At the PBEsol level, an anatase-type TiO2–SnO2 superlattice with (100) stacking (2 and 1 cation planes in turn, stress-free, space group Imma, the ideal anatase cell's axes) (remark: the same calculation in PBEsol on the r2SCAN+rVV10 structure missed its lab check) shows an aa component of the electronic dielectric tensor of 5.73, a relative permittivity at optical frequencies for E ∥ b of 5.52 and a c-axis electronic dielectric constant of 5.52.
At the PBEsol on r2SCAN+rVV10 geometries level, TiO2:Bi,Ta (rutile, 1 Bi_Ti + 1 Ta_Ti in 16 f.u.) (most stable configuration found, cell and ions fully relaxed, P1 symmetry, ideal rutile axes (a ≤ b)) (remark: this method missed its lab check; the rutile cell can't hold a distortion that may lower it) shows an aa component of the electronic dielectric tensor of 7.33, a relative permittivity at optical frequencies for E ∥ b of 7.33 and a c-axis electronic dielectric constant of 8.59.
According to PBEsol on r2SCAN+rVV10 geometries, perovskite BaZrO3:Zn,Nb (1 Zn_Zr + 2 Nb_Zr per 8 f.u.) (lowest-energy configuration found, zero stress, space group P4/m, pseudocubic axes with a ≤ b ≤ c) (remark: this method missed its lab check; its symmetry isn't settled) has an aa component of the electronic dielectric tensor of 5.09, a relative permittivity at optical frequencies for E ∥ b of 5.08 and a c-axis electronic dielectric constant of 5.08.
At the PBEsol level, perovskite BaTiO3 with 4 Ba replaced by Na and 4 Ti by Nb in a supercell of 8 formula units (a single unstressed quasirandom cell of Cc symmetry, pseudocubic lattice parameters a ≤ b ≤ c) (remark: the same calculation in PBEsol on the r2SCAN+rVV10 structure missed its lab check) shows an aa component of the electronic dielectric tensor of 5.85, a relative permittivity at optical frequencies for E ∥ b of 5.64 and a c-axis electronic dielectric constant of 5.64.
At the PBEsol level, a rutile TiO2 supercell (24 formula units) containing 1 oxygen vacancy and 2 Sc substituting for Ti (most stable configuration found, cell and ions fully relaxed, P1 symmetry, ideal rutile axes (a ≤ b)) (remark: the same calculation in PBEsol on the r2SCAN+rVV10 structure missed its lab check) shows an aa component of the electronic dielectric tensor of 6.63, a relative permittivity at optical frequencies for E ∥ b of 6.61 and a c-axis electronic dielectric constant of 7.88.
At the PBEsol on r2SCAN+rVV10 geometries level, perovskite SrZrO3 with 6 Hf for Zr in 8 formula units (one quasi-random cell, stress-free, space group P21/m, pseudocubic axes a ≤ b ≤ c) (remark: this method missed its lab check) shows an aa component of the electronic dielectric tensor of 4.48, a relative permittivity at optical frequencies for E ∥ b of 4.50 and a c-axis electronic dielectric constant of 4.50.
At the PBEsol on r2SCAN+rVV10 geometries level, anatase TiO2 with 1 Lu for Ti and 1 interstitial H in 16 formula units (lowest arrangement found, stress-free, space group Pm, the ideal anatase cell's axes a ≤ b) (remark: this method missed its lab check) shows an aa component of the electronic dielectric tensor of 6.56, a relative permittivity at optical frequencies for E ∥ b of 6.40 and a c-axis electronic dielectric constant of 5.97.
According to LDA, perovskite BaTiO3 with 1 In for Ti and 1 Nb for Ti in 8 formula units (lowest arrangement found, stress-free, space group Cm, pseudocubic axes a ≤ b ≤ c) (remark: the same calculation in PBEsol on the r2SCAN+rVV10 structure missed its lab check) has an aa component of the electronic dielectric tensor of 5.82, a relative permittivity at optical frequencies for E ∥ b of 5.82 and a c-axis electronic dielectric constant of 5.60.
According to PBEsol on r2SCAN+rVV10 geometries, TiO2 in the anatase structure with 1 Ti vacancy accompanying 4 Ti-site P per 12 formula units (most stable arrangement identified, P1 cell fully relaxed at 0 GPa, ideal anatase axis convention with a ≤ b) (remark: this method missed its lab check; the anatase cell is partly reconstructed) has an aa component of the electronic dielectric tensor of 4.83, a relative permittivity at optical frequencies for E ∥ b of 4.82 and a c-axis electronic dielectric constant of 4.58.
At the LDA level, rutile TiO2 with 1 Sr for Ti and 2 Ta for Ti in 16 formula units (lowest arrangement found, stress-free, space group P1, the ideal rutile cell's axes a ≤ b) (remark: the same calculation in PBEsol on the r2SCAN+rVV10 structure missed its lab check; the rutile cell can't hold a distortion that may lower it) shows an aa component of the electronic dielectric tensor of 6.85, a relative permittivity at optical frequencies for E ∥ b of 6.85 and a c-axis electronic dielectric constant of 7.86.
At the PBEsol on r2SCAN+rVV10 geometries level, perovskite SrTiO3 with 4 Sr replaced by Bi and 4 Ti by Sc in a supercell of 8 formula units (a single unstressed quasirandom cell of Cc symmetry, pseudocubic lattice parameters a ≤ b ≤ c) (remark: this method missed its lab check) shows an aa component of the electronic dielectric tensor of 5.83, a relative permittivity at optical frequencies for E ∥ b of 5.68 and a c-axis electronic dielectric constant of 5.68.
According to PBEsol on r2SCAN+rVV10 geometries, NaTaO3 with the perovskite structure ((001) layer biaxially strained by +2%, P1 space group, pseudocubic a axis no longer than b) (remark: this method missed its lab check) has an aa component of the electronic dielectric tensor of 5.13, a relative permittivity at optical frequencies for E ∥ b of 5.28 and a c-axis electronic dielectric constant of 5.21.
According to PBEsol, (B, Ta) co-doped anatase TiO2 (1 B_Ti + 1 Ta_Ti in 16 f.u.) (most stable arrangement identified, P1 cell fully relaxed at 0 GPa, ideal anatase axis convention with a ≤ b) (remark: the same calculation in PBEsol on the r2SCAN+rVV10 structure missed its lab check) has an aa component of the electronic dielectric tensor of 6.32, a relative permittivity at optical frequencies for E ∥ b of 6.49 and a c-axis electronic dielectric constant of 5.93.
At the PBEsol on r2SCAN+rVV10 geometries level, perovskite-phase SrZrO3 with 2 yttrium substituted for zirconium and 1 oxygen vacancy for every 8 formula units (lowest-energy configuration found, zero stress, space group Pm, pseudocubic axes with a ≤ b ≤ c) (remark: this method missed its lab check) shows an aa component of the electronic dielectric tensor of 4.52, a relative permittivity at optical frequencies for E ∥ b of 4.47 and a c-axis electronic dielectric constant of 4.47.
At the LDA level, perovskite-phase BaZrO3 with 2 aluminum substituted for zirconium and 1 oxygen vacancy for every 8 formula units (lowest-energy configuration found, zero stress, Amm2, pseudocubic axes a ≤ b ≤ c) (remark: the same calculation in PBEsol on the r2SCAN+rVV10 structure missed its lab check) shows an aa component of the electronic dielectric tensor of 4.72, a relative permittivity at optical frequencies for E ∥ b of 4.72 and a c-axis electronic dielectric constant of 4.72.
At the LDA level, a (001)-oriented SrTiO3/SrZrO3 perovskite superlattice (1+3 cation planes per period, relaxed, P1c1, axes of the pseudocubic cell with a ≤ b) (remark: the same calculation in PBEsol on the r2SCAN+rVV10 structure missed its lab check) shows an aa component of the electronic dielectric tensor of 4.82, a relative permittivity at optical frequencies for E ∥ b of 4.82 and a c-axis electronic dielectric constant of 4.90.
At the PBEsol level, perovskite GdScO3 ((111) film at +2% biaxial strain, space group P21/c, pseudocubic axes a ≤ b ≤ c) (remark: the same calculation in PBEsol on the r2SCAN+rVV10 structure missed its lab check) shows an aa component of the electronic dielectric tensor of 4.92, a relative permittivity at optical frequencies for E ∥ b of 4.92 and a c-axis electronic dielectric constant of 4.66.
According to PBEsol on r2SCAN+rVV10 geometries, rocksalt BaO with 2 Ba replaced by Ca in a supercell of 16 formula units (one quasi-random cell, stress-free, space group Fmmm, pseudocubic axes a ≤ b ≤ c) (remark: this method missed its lab check; its symmetry isn't settled) has an aa component of the electronic dielectric tensor of 4.26, a relative permittivity at optical frequencies for E ∥ b of 4.27 and a c-axis electronic dielectric constant of 4.27.
At the PBEsol level, an anatase-type TiO2–HfO2 superlattice with (100) stacking (stacking 3/1, all stresses relaxed, space group P21/m, reference axes of ideal anatase) (remark: the same calculation in PBEsol on the r2SCAN+rVV10 structure missed its lab check) shows an aa component of the electronic dielectric tensor of 6.18, a relative permittivity at optical frequencies for E ∥ b of 5.99 and a c-axis electronic dielectric constant of 5.61.
At the PBEsol on r2SCAN+rVV10 geometries level, perovskite SrTiO3 with 2 Sr replaced by Ba and 2 Ti by Zr in a supercell of 8 formula units (a single unstressed quasirandom cell of Cc symmetry, pseudocubic lattice parameters a ≤ b ≤ c) (remark: this method missed its lab check) shows an aa component of the electronic dielectric tensor of 5.62, a relative permittivity at optical frequencies for E ∥ b of 5.62 and a c-axis electronic dielectric constant of 5.36.
At the PBEsol level, perovskite BaTiO3:La,Na (1 La_Ba + 1 Na_Ba per 8 f.u.) (most favorable arrangement found, cell and ions relaxed, space group Cm (No. 8), referred to pseudo-cubic axes a ≤ b ≤ c) (remark: the same calculation in PBEsol on the r2SCAN+rVV10 structure missed its lab check) shows an aa component of the electronic dielectric tensor of 6.19, a relative permittivity at optical frequencies for E ∥ b of 6.09 and a c-axis electronic dielectric constant of 6.09.
According to PBEsol, a perovskite (SrHfO3)_8 cell with Nd occupying 2 of the Sr positions and 1 more left vacant (lowest-energy configuration found, zero stress, space group Pm, pseudocubic axes with a ≤ b ≤ c) (remark: the same calculation in PBEsol on the r2SCAN+rVV10 structure missed its lab check) has an aa component of the electronic dielectric tensor of 4.44, a relative permittivity at optical frequencies for E ∥ b of 4.45 and a c-axis electronic dielectric constant of 4.52.
At the LDA level, perovskite BaZrO3 with 1 Zr replaced by Sc and 1 O by F in a supercell of 8 formula units (lowest-energy configuration found, zero stress, space group Pm, pseudocubic axes with a ≤ b ≤ c) (remark: the same calculation in PBEsol on the r2SCAN+rVV10 structure missed its lab check) shows an aa component of the electronic dielectric tensor of 4.83, a relative permittivity at optical frequencies for E ∥ b of 4.74 and a c-axis electronic dielectric constant of 4.89.
According to PBEsol, an anatase TiO2 supercell of 16 formula units with 1 In and 1 V substituting for Ti (most stable arrangement identified, P1 cell fully relaxed at 0 GPa, ideal anatase axis convention with a ≤ b) (remark: the same calculation in PBEsol on the r2SCAN+rVV10 structure missed its lab check) has an aa component of the electronic dielectric tensor of 6.67, a relative permittivity at optical frequencies for E ∥ b of 6.51 and a c-axis electronic dielectric constant of 6.16.
According to PBEsol, TiO2:Sc,P (rutile, 1 Sc_Ti + 1 P_Ti in 16 f.u.) (lowest-energy config. found, stress = 0, SG Cm, ideal rutile axes, a ≤ b) (remark: the same calculation in PBEsol on the r2SCAN+rVV10 structure missed its lab check) has an aa component of the electronic dielectric tensor of 6.83, a relative permittivity at optical frequencies for E ∥ b of 6.83 and a c-axis electronic dielectric constant of 8.19.
According to LDA, a (111)-oriented CaTiO3/CaHfO3 perovskite superlattice (1/1 cation-plane sequence, zero-stress P21/c structure, pseudocubic axis convention a ≤ b ≤ c) (remark: the same calculation in PBEsol on the r2SCAN+rVV10 structure missed its lab check) has an aa component of the electronic dielectric tensor of 5.22, a relative permittivity at optical frequencies for E ∥ b of 5.28 and a c-axis electronic dielectric constant of 5.28.
According to LDA, perovskite CaTiO3 with 1 K for Ca and 1 Ta for Ti in 8 formula units (one quasi-random cell, stress-free, space group P1, pseudocubic axes a ≤ b ≤ c) (remark: the same calculation in PBEsol on the r2SCAN+rVV10 structure missed its lab check) has an aa component of the electronic dielectric tensor of 6.17, a relative permittivity at optical frequencies for E ∥ b of 6.10 and a c-axis electronic dielectric constant of 6.15.
At the PBEsol level, a (111)-oriented rock-salt MgO/ZnO superlattice (2/2 cation-plane sequence, zero-stress R-3m structure, pseudocubic axis convention a ≤ b ≤ c) (remark: the same calculation in PBEsol on the r2SCAN+rVV10 structure missed its lab check) shows an aa component of the electronic dielectric tensor of 4.11, a relative permittivity at optical frequencies for E ∥ b of 4.11 and a c-axis electronic dielectric constant of 4.11.
At the LDA level, a (100) superlattice of anatase TiO2 and SiO2 (2 and 2 cation planes in turn, stress-free, space group P2/m, the ideal anatase cell's axes) (remark: the same calculation in PBEsol on the r2SCAN+rVV10 structure missed its lab check) shows an aa component of the electronic dielectric tensor of 4.30, a relative permittivity at optical frequencies for E ∥ b of 5.04 and a c-axis electronic dielectric constant of 4.57.
According to LDA, perovskite SrZrO3 with 1 Zn for Zr and 2 La for Sr in 8 formula units (lowest arrangement found, stress-free, space group P1, pseudocubic axes a ≤ b ≤ c) (remark: the same calculation in PBEsol on the r2SCAN+rVV10 structure missed its lab check) has an aa component of the electronic dielectric tensor of 4.71, a relative permittivity at optical frequencies for E ∥ b of 4.78 and a c-axis electronic dielectric constant of 4.76.
According to PBEsol on r2SCAN+rVV10 geometries, anatase TiO2 with 1 La for Ti and 1 Sb for Ti in 16 formula units (lowest arrangement found, stress-free, space group P1, the ideal anatase cell's axes a ≤ b) (remark: this method missed its lab check; functionals give different space groups) has an aa component of the electronic dielectric tensor of 6.20, a relative permittivity at optical frequencies for E ∥ b of 6.25 and a c-axis electronic dielectric constant of 5.71.
According to LDA, rock-salt ZnO with 4 Be for Zn in 16 formula units (one quasi-random cell, stress-free, space group P1, pseudocubic axes a ≤ b ≤ c) (remark: the same calculation in PBEsol on the r2SCAN+rVV10 structure missed its lab check; the rock-salt cell is probably only metastable; the rock-salt cell is far from its ideal form; functionals give different forms of the rock-salt cell) has an aa component of the electronic dielectric tensor of 4.48, a relative permittivity at optical frequencies for E ∥ b of 4.44 and a c-axis electronic dielectric constant of 4.42.